Simulation summary

Crystal  System  Functional  Remark  Result
a-InGaZnO4 at a low density of 5.24 g/cm³  O atom (of a hydroxyl; neighbours Zn at 2.12 Å (which has 4 O), In at 2.25 Å (5 O), In at 2.40 Å (6 O); H at 0.970 Å; 0.97 Å from the defect) at interstitial H (charge +1; as a hydroxyl; nearest metals In at 2.8 Å, Zn at 2.9 Å, In at 3.0 Å, Zn at 3.0 Å and In at 3.1 Å)  HSE06 on r²SCAN geometries  such values missed their lab check; a learned potential made the glass; includes a lasting rearrangement of the glass  ¹⁷O NMR quadrupolar coupling parameter C_Q -6.25 MHz; electric-field-gradient (EFG) asymmetry η 0.09
a-In–Ga–Zn–O with cation ratio In:Ga:Zn = 1:2:1  O atom (bonded to 1 In, 1 Ga and 2 Zn; 2.63 Å from the defect) at interstitial H (charge -1; as H on metal; nearest metals Zn at 1.6 Å, In at 2.2 Å, Ga at 2.2 Å, Ga at 3.3 Å and Zn at 3.6 Å)  HSE06 on r²SCAN geometries  such values missed their lab check; a learned potential made the glass; usually not the lowest form at this charge; includes a lasting rearrangement of the glass  ¹⁷O NMR quadrupolar coupling parameter C_Q -2.89 MHz